Calculated properties

According to DFT (PBEsol), a neutral native Te interstitial (Te_i) in copper niobium tungsten telluride Cu6NbWTe8 (P-4m2) (supercell size: 32 atoms, reference: pure elements) has a ΔEf of 1.81 eV.
At the DFT (PBEsol) level, Co3Cu intermetallic (P-6m2) shows a DOS within ~0.4 eV of EF of 0.973 states/eV per atom, a spin polarization ratio near the Fermi energy of -50.26 %, an arithmetic mean of the Voigt and Reuss shear moduli of 94.17 GPa, a Young's modulus E in the Hill approximation of 247.1 GPa, a C11 of 372.1 GPa and a C12 of 189.2 GPa.
At the hybrid DFT (HSE06) level, the tantalum molybdenum silicide Ta2MoSi2 (P4/mbm) (remark: doubtful: it includes the strain energy of another functional's geometry) shows a formation energy per atom of -0.57 eV per atom.
According to hybrid DFT (HSE06), Ga4PAs2Sb (P-42m) has a calculated width of the largest electronic gap close to EF of 0.895 eV and a calculated highest occupied to lowest unoccupied eigenvalue gap of 0.895 eV.
At the HISS level, a neutral C monovacancy (V_C) (site 1 of 3) in Sn3Ge8C3 (Cm) (42-atom simulation cell) shows a DOS within ~0.4 eV of EF of 0.127 states/eV per atom.
At the LDA (VWN) level, the (0 0 1) surface plane of V2Pt intermetallic (Fmmm) (11.7 Å thick film) shows a DOS within ~0.2 eV of EF of 1.457 states/eV per atom.
According to WC, the (0 0 1) surface plane of strontium platinum hydride SrPtH4 (Immm) (7.0 Å thick film) has a CBM depth below vacuum of 4.08 eV.
At the DFT (r2SCAN) level, a sheet of Au2BrI (remark: doubtful) shows an ionization potential (IP) of 5.04 eV.
According to hybrid DFT (HSE06), a neutral native Zn interstitial (Zn_i) in tin zinc oxide SnZnO2 (Pm) (32-atom simulation cell) has a calculated width of the largest electronic gap close to EF of 1.119 eV and a calculated highest occupied to lowest unoccupied eigenvalue gap of 1.119 eV.
According to DFT (r2SCAN), Hg replacing Al (Hg_Al) in LaZn2Al2 intermetallic (I4/mmm) (on 1 of 10 sublattice sites) has a unit-cell edge length a of 4.271 angstrom, a length of lattice vector c of 10.96 angstrom, an average nearest-neighbor distance at the 4-coordinate dopant site of 2.671 angstrom and a ΔV_atom/V_atom of 1.228 %.
At the DFT (PBEsol) level, the (1 1 0) surface plane of radium thallium tantalum oxide Ra2TlTaO6 (Fm-3m) (6.0 Å thick film) shows a CBM depth below vacuum of 5.08 eV.
According to rVV10, a neutral Cl antisite on the Pb site (Cl_Pb) in lanthanum lead chloride La2PbCl2 (P-3m1) (supercell size: 30 atoms, reference: pure elements) has a ΔEf of -1.24 eV.
According to OFR2, La2Al2SiGeO10 (C2) has an effective mass of electrons of 0.47 m_0.
At the r²SCAN+D3(BJ) level, the platinum arsenide PtAs (P63/mmc) shows a DOS within ~0.2 eV of EF of 0.478 states/eV per atom and a mean Fermi velocity ⟨vF⟩ of 6.636 10⁵ m/s.
According to vdW-DF-cx, the strontium calcium fluoride SrCaF2 (R-3m) (remark: doubtful: the average over energy may be far from the value at the Fermi level itself, and can even change the other way) has a DOS within ~0.4 eV of EF of 0.323 states/eV per atom.
At the DFT (PBEsol) level, Zn replacing Bi (Zn_Bi) in yttrium bismuth oxide Y2BiO2 (I4/mmm) (on 1 of 5 sublattice sites) shows a DOS within ~0.4 eV of EF of 0.188 states/eV per atom.